First-principles data

Q: What does r2SCAN+rVV10 give for a Si dangling bond (backed by three Si, a model of the Pb1 centre) near the interface of Si4O5N2 on Si(001) (1.0 Å into the Si from interface 2, total charge 0, reaction: Si-H + H2O → Si-OH + H2) (remark: one path at one site in one model; the bonds that change differ from those named; not checked against measurements)?
A: The forward barrier is 2.09 eV.